Calculated properties

According to r²SCAN with the gap of HSE06, with independent particles, PbPtO2 (space group Cmcm, No. 63) has a film's extinction coefficient k at 248 nm of 1.31 and a film's refractive index n at 248 nm of 2.50.
According to r²SCAN with the gap of HSE06, with independent particles, lead(II) oxide (space group P4/nmm, No. 129) has a film's extinction coefficient k at 248 nm of 2.05 and a film's refractive index n at 248 nm of 2.92.
According to r²SCAN, with independent particles, BaIr2B2 (space group I4/mmm, No. 139) has a film's extinction coefficient k at 248 nm of 1.62 and a film's refractive index n at 248 nm of 2.35.
At the r²SCAN+rVV10 with the gap of HSE06, with independent particles level, defect chalcopyrite zinc gallium selenide shows a film's extinction coefficient k at 248 nm of 1.11 and a film's refractive index n at 248 nm of 3.23.
At the r²SCAN+rVV10 with the gap of HSE06, with independent particles level, MgIn2Te4 (space group I-4) shows a film's extinction coefficient k at 248 nm of 1.92 and a film's refractive index n at 248 nm of 2.81.
At the r²SCAN with the gap of HSE06, with independent particles level, In5Nb11O30 (space group R3m, No. 160) shows a film's extinction coefficient k at 248 nm of 1.32 and a film's refractive index n at 248 nm of 2.87.
According to r²SCAN with the gap of HSE06, with independent particles, LaBiAl2S6 (space group Pmn21, No. 31) has a film's extinction coefficient k at 248 nm of 1.81 and a film's refractive index n at 248 nm of 2.97.
At the r²SCAN, with independent particles level, Hf2TiSnB4 (space group P-6m2) shows a film's extinction coefficient k at 248 nm of 2.53 and a film's refractive index n at 248 nm of 2.21.